Simulation summary

binary-encounter-Bethe (BEB) theory on G0W0 levels//ωB97X-D3(BJ) predicts that gaseous InBr3(py) (name: tribromo(pyridine)indium) (remark: not checked against measurements) has an electron-impact total ionization cross section (TICS) at 100 eV of 28.3 Å², an electron-impact total ionization cross section (TICS) at 200 eV of 22.1 Å², an electron-impact total ionization cross section (TICS) at 500 eV of 12.9 Å² and an electron-impact total ionization cross section (TICS) at 1000 eV of 7.81 Å².